Calculated properties

The reaction I(g) → I(surface) on RuAl(110) surface carrying 1.0 adsorbed iodine atoms per nm², with no adsorbates beforehand (surface area of 1.00 nm² per cell) was studied in RPBE//r²SCAN+rVV10 (remark: r2SCAN+rVV10 missed its lab check; its electronic state is in doubt; r2SCAN+rVV10's magnetism here may be an artefact), where its avg. reaction energy, zero to current coverage equals -2.65 eV.

Within r²SCAN+rVV10, the HfCl4 + bare rutile GeO2(110) system (coverage 0.93 × 10¹⁴ cm⁻², molecular state) is found to have a surface distortion energy of 2.09 eV, an adsorbate distortion energy of 3.30 eV, an adsorbate-surface interaction energy E_int at the adsorbed geometry of -7.70 eV, a non-local van der Waals contribution to the adsorption energy of -0.68 eV, a ΔZPVE upon adsorption of 0.04 eV and a top harmonic vibrational wavenumber of the adsorbate of 371 cm⁻¹.

orthorhombic hafnium digermanide (space group Cmcm) (r2SCAN cell and atomic positions, with b > a > c) was studied in HSE06 + Boltzmann transport with a constant mean free path (remark: not checked against measurements), where its [ρ(B) − ρ(0)]/ρ(0) (orbital, B ⊥ J, mean of three axes, Bλ = 100 T nm) equals 3.2 %, its [ρ(B) − ρ(0)]/ρ(0) (orbital, B ⊥ J, mean of three axes, Bλ = 1000 T nm) equals 75 %, its longitudinal orbital MR (three-axis average, field × mean free path = 100 T nm) equals 2.1 % and its longitudinal orbital MR (three-axis average, field × mean free path = 1000 T nm) equals 38 %.

Within DFT-PBEsol, the band of the Si-H stretch of SiH bonded to three Si (one mode per cell) at the reacting site after the step H2Se(g) → SeH* + H* (at the two atoms of one dimer (bare Si and bare Si)) on otherwise Cl-terminated Si(001)-2×1 (in-plane cell area of 2.4 nm²) (remark: not checked against measurements; the product may have lower forms; rough, from few k-points) is found to have a per-cell infrared absorption intensity summed over x and y in the surface plane of 8.4 km/mol.

the C2H3F⁺ + H + 2e⁻ channel in electron ionization of gaseous CH3CHF (parent molecule: 1-fluoroethyl radical) was studied in B2GP-PLYP-D3(BJ)//ωB97X-D3(BJ) (remark: not checked against measurements), where its 0 K thermochemical limit for the reaction equals 11.67 eV.

the gas-phase dissociation Sn(nBu)Cl3⁻ → SnCl3 + nBu⁻ was studied in ωB97M-V//ωB97X-D3(BJ) (remark: not checked against measurements), where its dissociation energy D_0 equals 4.61 eV.

anion-doped polar o-ZrO2 with 3.12% of the anion sites occupied by N and 1.56% of the O sites vacant as charge compensation (epitaxial (111) film, 0% in-plane biaxial strain, Zr32O61N2 supercell, single domain, 1 = long axis, 3 = direction of P with fluorite as reference) was studied in DFT-r2SCAN (remark: not checked against measurements), where its e33 equals -1.13 C/m², its e31 equals -1.59 C/m², its e32 equals -1.63 C/m², its e15 equals -0.23 C/m² and its e24 equals 0.70 C/m².

Within rev-vdW-DF2, MoO2Cl2 on Ir(111) bearing a (2×2) quarter layer of O at fcc sites (coverage 0.98 × 10¹⁴ cm⁻², molecular state) (remark: a bond of the surface opens) is found to have a closest bonding distance of adsorbate Mo to surface O of 1.83 angstrom.